Calculated properties

Compound & Case & Theory & Remark & Result \\
\hline
F-covered Ru(0001) (1.0 F atoms per nm² on the terrace) & etch step *RuO2 + *F → RuO2F(g) (the Ru is an adatom, and takes F from the terrace), cell area 1.01 nm² & RPBE//r2SCAN+rVV10 & not checked against measurements; the open-shell product is less sure & reaction energy (to the separated products) 2.70 eV; desorption energy of the gaseous product 3.18 eV \\
MoOBr2* → MoBr2* + O* on Mo(110) & - & RPBE//rev-vdW-DF2 & this method puts whole depositions too far uphill & reaction energy (each species adsorbed separately) -0.98 eV \\